Ga1 Ni1 O3, (001)-oriented film, ~9 Å thick ({0001} of the parent hexagonal lattice), outermost Ga replaced by Al by SCAN+rVV10 => electron affinity 6.07 eV
rhombohedral Cd3 Mg1 Te5 Zn1(112̄0) surface (R3m), 4.5 Å slab by PBEsol => electron affinity 3.30 eV
trigonal Br1 H1 I1 Y1 (P3̄m1), two-dimensional structure, 1L by r²SCAN+D3(BJ) (remark: doubtful) => electron affinity 2.54 eV
Ra2TeH2 (I4/mmm), (101) surface, 8.5 Å film by TPSS => electron affinity 0.74 eV
trigonal Cs1 K1 Na2 Te2(101̄0) surface (P3̄m1), 4.6 Å slab by PBEsol => electron affinity 2.15 eV
trigonal Cd1 Mg1 Se3 Zn1(112̄0) surface (P3m1), 6.2 Å slab by HSE06 => electron affinity 3.45 eV
CrI3, Ti substituting for Cr in a sheet, 1 in 8 by mBEEF => electron affinity 4.94 eV
rhombohedral Ca1 H1 P1 Zn1(112̄0) surface (R3̄m), 8.0 Å slab by HSE06 => electron affinity 2.37 eV
orthorhombic Cd2 Hg1 Te3(100) surface (Pmn2₁), 9.2 Å slab by LDA => electron affinity 4.37 eV
rhombohedral NaHS (sodium sulfhydrate) (R3m), (112̄0)-oriented surface, 19.9 Å slab by LDA => electron affinity 2.73 eV
orthorhombic Ag2 Cd1 S2 Se2 Si1(110) surface (Fmm2), 8.5 Å slab by HSE06 => electron affinity 5.06 eV
orthorhombic Na2 Pt1 S2(100) surface (Cmc2₁), 5.3 Å slab by HSE06 (remark: doubtful: the k-mesh, or the interpolation on it, may be too coarse) => electron affinity 4.43 eV